Calculated properties

Q: What does r2SCAN give for the (11-20) surface of Mg4Pd3Au (R-3m) (4.5 Å film)?
A: The work function φ is 3.84 eV.

Task: estimate the PBEsol result for the (11-20) surface of Sc2InS (R3m) (8.8 Å film).
Answer: work function φ 2.97 eV

Task: estimate the r²SCAN+SOC result for the (110) surface of TaIr (P4/mmm) (10.1 Å film).
Answer: work function φ 4.72 eV

Task: estimate the r2SCAN result for the (110) L21 InAu2Y surface (9.7 Å film).
Answer: work function φ 3.89 eV

Task: estimate the r²SCAN+rVV10 result for the (10-10) rhombohedral Al4CoRh2Ir surface (R-3m, No. 166) (4.8 Å film).
Answer: work function φ 4.69 eV

Q: What does BEEF-vdW give for the (110) surface of Sc3CoZn2 (P4/mmm) (6.8 Å film)?
A: The work function φ is 3.83 eV.

Q: What does BEEF-vdW give for a (001)-oriented slab of RhLa3Se2 (about 9 Å thick (on the ordered crystal's own axes), with Te for the outermost Se)?
A: The work function φ is 3.94 eV.

Task: estimate the PBEsol result for the (110) surface of Ti3Mo2Pt (P4/mmm) (4.4 Å film).
Answer: work function φ 4.40 eV

Task: estimate the LDA result for the (001) tetragonal Zn2La4O surface (I4/mmm, No. 139) (7.3 Å film).
Answer: work function φ 2.44 eV

Q: What does LDA give for the (10-10) hexagonal Ga3ZnSc3Ge2 surface (P-62m, No. 189) (17.6 Å film)?
A: The work function φ is 3.60 eV.

Task: estimate the HSE06 result for the (110) surface of Zr4CrZn3 (P4/mmm) (11.6 Å film) (remark: doubtful).
Answer: work function φ 4.12 eV

Task: estimate the optPBE-vdW result for the (10-10) hexagonal In3NiLa3Ge2 surface (P-62m, No. 189) (12.9 Å film).
Answer: work function φ 3.07 eV

Q: What does LDA give for a (10-10)-oriented slab of Zn2RuSi (about 10 Å thick (on the ordered crystal's own axes), with Rh for the outermost Ru)?
A: The work function φ is 4.17 eV.

Q: What does PBEsol give for the (10-10) hexagonal Ag3Y3Si2Ge surface (P-62m, No. 189) (18.1 Å film)?
A: The work function φ is 2.95 eV.

Task: estimate the PBEsol result for the (010) orthorhombic AlGa5Co6 surface (Cmmm, No. 65) (18.1 Å film).
Answer: work function φ 4.95 eV

Q: What does LDA give for the (001) cubic NiSeS surface (P213, No. 198) (11.3 Å film)?
A: The work function φ is 4.96 eV.